Calculated properties

- CuTi2 in I4/mmm, #139: HSE06 calculated VBM–CBM gap 0.00 eV